Simulation summary

DFT (r2SCAN) predicts that Al5Ag12Sr2 (space group #166) has a zz component of the Sr electric-field-gradient tensor in its principal axis system of 2.93 ×10²¹ V/m², a η_Q(Sr) of 0.00, an absolute value of eQV_zz/h at the strontium nucleus of 21.6 MHz and a highest NQR transition frequency for Sr of 3.60 MHz.
DFT (r2SCAN) gives AuSb2As (space group #8) a ρλ along the worst axis of 16.2 ×10⁻¹⁶ Ω m².
r2SCAN+rVV10 gives C2H6F3NOSi (space group #14) an average electron effective mass of 1.60 m_0.
DFT (r2SCAN) predicts that Sc6As2P3Se (space group C2/m) has a second-order elastic constant C46 of -7.5 GPa.
DFT (r2SCAN) gives Zn3Rh4W (space group #123) a CIELAB lightness L* of 79, an a* coordinate in CIELAB color space of -1, a CIELAB yellow-blue coordinate b* of -2 and a chroma C* of 2.
DFT (r2SCAN) gives TaAmNa5P4 (space group #9) a distance between the nearest tantalum and phosphorus atoms of 2.38 Å, a distance between the nearest sodium and phosphorus atoms of 2.85 Å and a distance between the nearest americium and phosphorus atoms of 2.90 Å.
DFT (r2SCAN) gives Pt3ZnO6 (space group #65) a per-atom electron population of the occupied Zn(3d) states of 10, a barycentre of the filled part of the Zn 3d band referenced to the valence band edge E_v of -6.21 eV, a per-atom electron population of the occupied Pt(5d) states of 7.9, a barycentre of the filled part of the Pt 5d band referenced to the valence band edge E_v of -4.24 eV, a per-atom electron population of the occupied O(2p) states of 4.9 and a barycentre of the filled part of the O 2p band referenced to the valence band edge E_v of -5.53 eV.
DFT (r2SCAN) predicts that SnNi3Te5 (space group #10) has an average Bader volume of Ni of 13.3 Å^3, an average Bader volume of Sn of 23.4 Å^3 and an average Bader volume of Te of 27.8 Å^3.